Simulation summary

At the PET-OMat-S (machine-learned potential) level, Bi substituting for Nb in Sr2AlNbO6 (Fm-3m) (1 in 4) shows a substitution energy of 7.3 eV.